The reaction O-H* + MoF6 → O-MoF5* + HF at a full inhibitor layer of bis(dimethylamino)dimethylsilane (bound by SiMe2(NMe2)2 + H* → SiC4H12N* + C2H7N; 2.1 per nm²) on non-crystalline SiO2 with 4.1 surface OH groups per square nanometer (surface cell area 1.45 nm², p = 10 Pa) was studied in transition-state theory on HSE06-D3(BJ)//r²SCAN+rVV10 (remark: not checked against measurements; its electronic state is in doubt; one patch of a glass that a learned potential made; the slab has a lower form; with estimated vibrations), where its lg(r_net / s⁻¹) per site, competing pathways excluded, T = 250 °C equals -10.7, its lg(r_net / s⁻¹) per site, competing pathways excluded, T = 400 °C equals -8.5 and its lg(r_net / s⁻¹) per site, competing pathways excluded, T = 550 °C equals -7.0.
Within transition-state theory on rev-vdW-DF2//r²SCAN+rVV10, the reaction [C4H9O3P]H* + Ru(EtCp)2 → [C4H9O3P]Ru(EtCp)* + EtCpH (Ru(EtCp)2 = bis(ethylcyclopentadienyl)ruthenium) at a full inhibitor layer of butylphosphonic acid (bound by BuPO3H2 → PC4H10O3* + ½ H2; 5.4 per nm²), less one molecule per cell, on bare Cu(111) slab (surface cell area 1.48 nm², p = 10 Pa) (remark: not checked against measurements; no saddle was found; the products lie above the transition state; the reference layer relaxed to a lower form; with estimated vibrations) is found to have a lg(r_net / s⁻¹) per site, competing pathways excluded, T = 150 °C of -32.3, a lg(r_net / s⁻¹) per site, competing pathways excluded, T = 250 °C of -25.9 and a lg(r_net / s⁻¹) per site, competing pathways excluded, T = 350 °C of -21.5.